Calculated properties

According to the learned potential PET-MAD, at its own relaxed structure and not DFT's, BaMg₂P₂ [I4/mmm, tetragonal] has a volume in a learned potential, at its own relaxed structure of 24.16 Å³ per atom, a formation energy in a learned potential, at its own relaxed structures of -1.110 eV per atom and an energy above rivals in a learned potential, at its own relaxed structures of 34 meV per atom. At the r2SCAN level, Zr4RuB2As [I4/mcm] shows a formation energy of -0.9 eV per atom. According to r2SCAN, Cs₂HgPb [Cmcm, orthorhombic] has a magnetic moment of 0.0 μB per atom. According to r2SCAN, Ba₂TaWO₆ [Fm-3m, cubic] has a magnetisation of 0.00 T and a size of the spin polarisation at Fermi level of 0.0 %.